Computed values

| Formula | Symmetry | Case | Theory | Surface energy [J/m²] |
|---|---|---|---|---|
| Ba5SiO4Br6(001) surface | C2/c, monoclinic | terminated by a half-occupied layer of Br over Ba | r2SCAN+rVV10 | 0.52 |
| AgAlGe2O6 | C2/c | (110) surface, ending in O over Ag | DFT-r2SCAN | 1.07 |
| MgZnMnF6(10-10) surface | P-31c, trigonal | terminated by a half-occupied layer of Mn2F4 over MgZnF4 | r2SCAN+U | 0.85 |
| Ni3Pt5(100) surface | P4/mmm, tetragonal | terminated by a half-occupied layer of Ni2Pt2 over NiPt3 | DFT-r2SCAN | 2.18 |
| Hf3TiO8 | P-1 | (-112) surface, ending in 2 O over 3 O | DFT-r2SCAN | 1.12 |
| Ba2SmNbO6 | Fm-3m | (111) surface, ending in half a plane of Sm over Ba | DFT-r2SCAN | 1.41 |
| BaBi2O4(001) surface | C2/m, monoclinic | terminated by O over BaBi | r2SCAN+rVV10 | 0.34 |
| GdNbO4(110) surface | C2/c, monoclinic | terminated by GdO over O | DFT-r2SCAN | 1.20 |
| V4W4Mo3(80-1) surface | C2/m, monoclinic | terminated by V4W4Mo3 over V4W4Mo3 | DFT-r2SCAN | 3.16 |
| PdSe(100) surface | P4_2/m, tetragonal | terminated by a half-occupied layer of Pd over 2 Se | DFT-r2SCAN | 0.80 |
| SrNi2Al9(10-10) surface | P6/mmm, hexagonal | terminated by a half-occupied layer of SrAl over 2 Al | DFT-r2SCAN | 1.08 |
| Sr5(PO4)3F(10-11) surface | P6_3/m, hexagonal | terminated by a half-occupied layer of O over Sr, a half-occupied layer of O and O | DFT-r2SCAN | 0.82 |
| NpH2 | Fm-3m | (100) surface, ending in half a plane of H over Np | DFT-r2SCAN | 1.70 |
| LaPtSn3 | Cmmm | (010) surface, ending in 2 Sn over Pt | DFT-r2SCAN | 1.05 |
| Ta2MoO6(110) surface | C2/m, monoclinic | terminated by O over O and Ta | DFT-r2SCAN | 1.11 |
| pyrite-type OsS2 | Pa-3 | (100) surface, ending in S over Os | DFT-r2SCAN | 1.50 |
| BaMn2Bi2 | I4/mmm | (101) surface, ending in Bi over Mn | r2SCAN+rVV10 | 0.75 |
| Ni3InN(111) surface | Pm-3m, cubic | terminated by a half-occupied layer of N over Ni3In | DFT-r2SCAN | 1.47 |
| L21 CuAuZn2(100) surface | - | terminated by a half-occupied layer of Zn over CuAu | DFT-r2SCAN | 1.24 |
| Cr2C(110) surface | Pnnm, orthorhombic | terminated by Cr over Cr and 2 C | DFT-r2SCAN | 2.35 |
| CaAlO(BO3) | Ccc2, orthorhombic | (130) surface plane, terminated by O over O (out of 3 O), CaAl, AlO, O2B, 2 O (out of 3 O), O and CaB | DFT-r2SCAN | 0.89 |
| LiPrGe2 | Pnma | (100) surface, ending in Li over Pr | DFT-r2SCAN | 1.08 |
| ZnTiN2(102) surface | I-42d, tetragonal | terminated by ZnTiN2 over ZnTiN2 | DFT-r2SCAN | 1.91 |
| Rb2CrO4(100) surface | Pnma, orthorhombic | terminated by Rb over 2 O, O, Cr and O | DFT-r2SCAN | 0.34 |